Simulation summary

- monoclinic ZrO2, C_O-Ca_Zr associate, charge -1, spin 1/2, on the O site with 3 Zr at a mean 2.09 Å, about C1 symmetry, nucleus: Zr with 6 O at 2.05 to 2.31 Å and 1 C at 2.25 Å, 2.25 Å from the atom with the most spin: r²SCAN on HSE06 geometries (remark: the isotropic part lacks core polarization; in a test radical the isotropic part was over 25% off the all-electron value) axial ⁹¹Zr hyperfine coupling b (A∥ = a + 2b) -1.53 MHz
- ordered Hf0.5Zr0.5O2 in Pc, no. 7, W_Hf-Va_O associate, polar orthorhombic phase, Hf and Zr in alternate (001) planes, charge -1, spin 1/2, on the O site with 1 Hf and 2 Zr at a mean 2.11 Å, about C1 symmetry, nucleus: Zr with 7 O at 2.03 to 2.32 Å, 3.44 Å from the atom with the most spin: DD-PBE0 on HSE06 geometries (remark: hardly checked against measurements for such a metal; this charge is never the stable one; the ground state is unsure; the isotropic part lacks core polarization) axial ⁹¹Zr hyperfine coupling b (A∥ = a + 2b) 0.37 MHz
- bixbyite In2O3 in Ia-3, no. 206, Zr_In-Va_In associate, charge -1, spin 1/2, on the In site with 6 O at a mean 2.18 Å and the In site with 6 O at a mean 2.19 Å, about C1 symmetry, nucleus: Zr with 6 O at 1.97 to 2.26 Å, part of the defect, 5.37 Å from the atom with the most spin: DD-PBE0 on HSE06 geometries (remark: this charge is never the stable one; the isotropic part lacks core polarization) axial ⁹¹Zr hyperfine coupling b (A∥ = a + 2b) -0.04 MHz
- monoclinic HfO2, C_O-Zr_Hf associate, charge -1, spin 1/2, on the O site with 4 Hf at a mean 2.20 Å, about C1 symmetry, nucleus: Zr with 6 O at 2.06 to 2.30 Å and 1 C at 2.18 Å, part of the defect, 2.18 Å from the atom with the most spin: r²SCAN on HSE06 geometries (remark: this charge is never the stable one; the isotropic part lacks core polarization; in a test radical the isotropic part was over 25% off the all-electron value) axial ⁹¹Zr hyperfine coupling b (A∥ = a + 2b) -8.65 MHz
- α-quartz SiO2 in P3_221, no. 154, Ge_Si-Zr_Si associate, charge -1, spin 1/2, about C1 symmetry, nucleus: Zr with 5 O at 1.92 to 2.57 Å, part of the defect, 3.15 Å from the atom with the most spin: HSE06 (remark: a lower, rearranged state exists; the isotropic part lacks core polarization) axial ⁹¹Zr hyperfine coupling b (A∥ = a + 2b) -0.29 MHz
- wurtzite AlN, Sc_Al-Zr_Al associate, charge -1, spin 1, about Cs symmetry, nucleus: Zr with 5 N at 2.09 to 2.71 Å, part of the defect and with the most spin: DD-PBE0 on HSE06 geometries (remark: hardly checked against measurements for such a metal; the orbital term is left out, and may be large; the isotropic part lacks core polarization) axial ⁹¹Zr hyperfine coupling b (A∥ = a + 2b) -6.88 MHz
- ZrSiO4 in I41/amd, Y on Zr's site next to interstitial H, charge -1, spin 1/2, about C1 symmetry, nucleus: Zr with 8 O at 2.16 to 2.35 Å and 1 H at 2.55 Å, with the most spin: DD-PBE0 on HSE06 geometries (remark: hardly checked against measurements for such a metal; this charge is never the stable one; the orbital term is left out, and may be large; the isotropic part lacks core polarization) axial ⁹¹Zr hyperfine coupling b (A∥ = a + 2b) 26.8 MHz